Calculated properties

Within PBEsol, an Ag dopant on a Ni site (Ag_Ni) in CoPdNi in #156 (25% Ag doping) is found to have a lattice constant a of 2.627 Å, a c lattice constant of 6.275 Å, a mean dopant-site bond length (CN = 12) of 2.634 Å and a per-atom volume change ΔV/V0 of 4.205 %. Ti₂N₂O in #36 was studied in PBE, where its lattice constant a equals 10.09 Å, its unit-cell edge length b equals 6.052 Å, its c lattice constant equals 5.466 Å, its ρ equals 2.780 g/cm³, its average nearest-neighbor distance equals 1.859 Å and its min. internuclear distance equals 1.825 Å. beta-brass (CuZn) in #221 was studied in PBE, where its lattice constant a equals 2.959 Å, its ρ equals 8.261 g/cm³, its average nearest-neighbor distance equals 2.563 Å and its min. internuclear distance equals 2.563 Å. Measurements on CuZn (Pm-3m) find a = 2.95 Å (β' (β-brass), CsCl type, 298 K) and a density of 8.32 g/cm³ (zhanghengite, calculated from X-ray cell). Within PBE, TaW6 in I4/mmm is found to have a lattice constant a of 3.197 Å, a c lattice constant of 22.43 Å, a ρ of 18.59 g/cm³, an average nearest-neighbor distance of 2.755 Å and a mean separation ⟨d⟩ between tantalum and its 8 closest neighbors of 2.804 Å. Pt substituting for Co in CsCl-type CoSi in Pm-3m (6.25% Pt) was studied in PBEsol, where its lattice constant a equals 2.776 Å, its mean dopant-site bond length (CN = 8) equals 2.505 Å and its per-atom volume change ΔV/V0 equals 2.569 %. NbCu in #194 was studied in PBEsol, where its lattice constant a equals 3.978 Å and its c lattice constant equals 4.672 Å. Fe₂PtPd in #47 was studied in PBEsol, where its lattice constant a equals 2.678 Å, its unit-cell edge length b equals 3.703 Å, its c lattice constant equals 5.371 Å, its ρ equals 12.88 g/cm³, its average nearest-neighbor distance equals 2.647 Å and its min. internuclear distance equals 2.644 Å. Within PBE+D3(BJ), ordered W₀.₅Mo₀.₅S₁.₇₅Se₀.₂₅ in #8 is found to have a lattice constant a of 25.01 Å, a unit-cell edge length b of 3.168 Å and a c lattice constant of 5.484 Å. A Sb dopant on a S site (Sb_S) (next to 3 Sn) in MoSn₃S₈ in #166 (site fraction 1/16) was studied in PBE, where its lattice constant a equals 7.502 Å, its c lattice constant equals 18.75 Å, its mean dopant-site bond length (CN = 3) equals 2.580 Å and its per-atom volume change ΔV/V0 equals 5.569 %. SiC in R3m (under +2% of biaxial strain in the (111) plane) was studied in PBEsol, where its lattice constant a equals 3.144 Å and its c lattice constant equals 7.529 Å. Within r2SCAN, an As dopant on a S site (As_S) (site 2 of 3) in ordered SnS₁.₅Se₀.₅ in #44 (site fraction 1/12) is found to have a lattice constant a of 7.430 Å, a unit-cell edge length b of 7.473 Å, a c lattice constant of 10.67 Å, a mean dopant-site bond length (CN = 3) of 2.728 Å and a per-atom volume change ΔV/V0 of 0.499 %. ordered Sc₀.₈Al₀.₂N in #71 was studied in r2SCAN, where its lattice constant a equals 3.120 Å, its unit-cell edge length b equals 4.470 Å, its c lattice constant equals 15.60 Å, its ρ equals 4.225 g/cm³, its average nearest-neighbor distance equals 2.179 Å and its min. internuclear distance equals 2.118 Å. Within PBEsol, ordered CaTe₀.₇₅Se₀.₂₅ in #221 is found to have a lattice constant a of 6.204 Å. Within PBE+D3(BJ), a vanadium dopant on a Mo site (next to 3 Se and 3 Te) in ordered MoSe₁.₅Te₀.₅ in #31 (site fraction 1/8) is found to have a lattice constant a of 3.314 Å, a unit-cell edge length b of 13.03 Å, a c lattice constant of 5.764 Å, a mean dopant-site bond length (CN = 6) of 2.569 Å and a per-atom volume change ΔV/V0 of -0.485 %. An As dopant on a S site (As_S) (next to 3 Cd and 1 Hg) in ordered Cd₀.₅Hg₀.₂₅Zn₀.₂₅S in #156 (6.25% As doping) was studied in PBEsol, where its lattice constant a equals 4.033 Å, its c lattice constant equals 13.44 Å, its mean dopant-site bond length (CN = 4) equals 2.543 Å and its per-atom volume change ΔV/V0 equals 0.509 %. Within PBEsol, a B dopant on a N site (B_N) (site 2 of 2) in beta-Nb₂N in #162 (16.7% B doping) is found to have a lattice constant a of 5.309 Å, a c lattice constant of 4.952 Å, a mean dopant-site bond length (CN = 6) of 2.208 Å and a per-atom volume change ΔV/V0 of 1.959 %.